Simulation summary

* monoclinic LiYO2 [P21/c]: r²SCAN density 4.10 g/cm³, energy above competing phases 15 meV/atom, cohesive energy 6.00 eV/atom; vs lab value: LiYO2 (phase not stated): density = 4.12 g/cm³